## amorphous SiO2 with 4.1 Si-CH3 per nm², C atom (in C12H28HfO4; bonded to H, O and 2 C; one of 4 alike) of reacted Hf(OiPr)4 (split into C9H21HfO3 (on O) and C3H7O (on Si)), coverage 0.34 per nm²
HSE06 ΔSCF on r²SCAN+rVV10 geometries results
remark: its lab check passed, but had no case like this; one small patch, and a learned potential made the glass; other products may be lower
core-level C 1s binding energy (from the vacuum level of the adsorbate-free surface, calibrated to one measured line): 291.44 eV

## hydroxylated monoclinic HfO2(-111), with 2.3 terminal OH and 2.3 bridging OH per nm², C atom (in C6H14O3V; bonded to 3 H and C; one of 4 alike) of the adsorbed product of the step O-H* + VO(OiPr)3 → O-VO(OiPr)2* + iPrOH, coverage 0.76 per nm²
HSE06 ΔSCF on r²SCAN+rVV10 geometries results
remark: its lab check passed, but had no case like this; the product may have lower forms
core-level C 1s binding energy (from the vacuum level of the adsorbate-free surface, calibrated to one measured line): 289.66 eV